Computed values

hybrid DFT (HSE06) gives O vacancy in the vicinity of the a-InGa₃Zn₂O₈/a-Al₂O₃ interface (a-Al₂O₃ side, 1.2 Å from interface 1, local coordination 2 Al + 1 Ga, Fermi level at the valence band maximum of a-InGa₃Zn₂O₈, O₂ molecule reference) (remark: one site in one model; not checked against measurements) a ΔHf (q = 0) of 5.19 eV. DD-r2SCAN predicts that a Zr interstitial (Zrᵢ) in Si (N↑ − N↓ equivalent to 2 μB at q = +2 and 3 μB at q = +1) (remark: the spin is unsure; such values missed their lab check) has a Franck–Condon relaxation energy in charge state +2 after a vertical transition from charge state +1 of 0.08 eV, a Huang–Rhys factor S for relaxation in charge state +2 from the geometry of charge state +1 of 2.9, an effective vibrational quantum ħΩ at charge +2 along the generalized coordinate Q between charge states +2 and +1 of 26 meV, a Franck–Condon relaxation energy in charge state +1 after a vertical transition from charge state +2 of 0.08 eV, a Huang–Rhys factor S for relaxation in charge state +1 from the geometry of charge state +2 of 2.7 and an effective vibrational quantum ħΩ at charge +1 along the generalized coordinate Q between charge states +2 and +1 of 28 meV.